DFT results

With WC, we obtain for HfPdCu$_{4}$ (space group F$\bar{4}$3m, no. 216) a calculated VBM–CBM gap of 0.00 eV.
With PBEsol, we obtain for FeGe2 (space group I4/mcm) (at 3 GPa) (remark: without LO-TO splitting) an ω$_{max}$(Γ) of 322 1/cm.
Calculations on Cd$_{3}$Zn$_{2}$Se$_{4}$Te (space group Imm2, no. 44) with PBEsol yield a formation energy per atom of -0.54 eV/atom.
Calculations on Cd2Sn2AsSb3 (space group C2) (+3% uniaxial strain along [100]) with SevenNet-l3i5 (machine-learned potential) (remark: without LO-TO splitting) yield an ω$_{max}$(Γ) of 181 1/cm.
Calculations on Ba2HfZrO6 (space group Fm-3m) (-3% biaxial strain in the (001) plane, other dimensions held) with PBEsol yield a calculated minimum vertical band gap of 3.358 eV.
Calculations on CuInSiSe4 (space group I-4) with PBEsol yield a calculated VBM–CBM gap of 1.02 eV.
With PET-MAD-S 1.6 (machine-learned potential), we obtain for Hf$_{2}$NbN$_{3}$ (space group Immm, no. 71) (remark: without LO-TO splitting) an ω$_{max}$(Γ) of 528 1/cm.
Calculations on CsAuS$_{2}$ (space group P4/mbm, no. 127) (using the RbAuS$_{2}$ cell parameters) with PBEsol yield a calculated minimum vertical band gap of 1.435 eV.
Calculations on MoWIrNi (space group Fmmm, no. 69) with HSE06 yield a calculated VBM–CBM gap of 0.00 eV.
With evGW0@r²SCAN, we obtain for Be$_{2}$Zn$_{4}$S$_{5}$Se (space group P3m1, no. 156) a calculated VBM–CBM gap of 3.59 eV.
With PET-OMat-S (machine-learned potential), we obtain for ScGa$_{2}$N$_{3}$ (space group Immm, no. 71) a volume per atom of 10.4 Å³ per atom.
With PBEsol, we obtain for Cr$_{3}$VCN (space group Imm2, no. 44) (remark: without LO-TO splitting) an ω$_{max}$(Γ) of 773 1/cm.
Calculations on HfTiN$_{2}$O (space group I4mm, no. 107) ((110) plane strained biaxially by -1.6%) with r²SCAN (remark: without LO-TO splitting) yield an ω$_{max}$(Γ) of 852 1/cm.
With PBEsol, we obtain for Zr$_{3}$Pb (space group Cmcm, no. 63) a density of states within about 0.2 eV of the Fermi energy of 0.783 states/eV per atom, a Voigt–Reuss–Hill shear modulus of 34.75 GPa, a modulus of elasticity (Hill average) of 93.94 GPa, a ν (Hill average) of 0.352, a polycrystalline longitudinal elastic wave velocity v$_{l}$ of 4.096 km/s and an aggregate shear-wave velocity V$_{S}$ of 1.960 km/s.
Calculations on HfTaAsP (space group P$\bar{6}$m2, no. 187) with PBEsol yield a lowest ω$_{opt}$(Γ) (< 0 if imaginary) of 79.39 1/cm.
Calculations on PtCo2Cu3 (space group P-6m2) with HSE06 (remark: without LO-TO splitting) yield an ω$_{max}$(Γ) of 245 1/cm.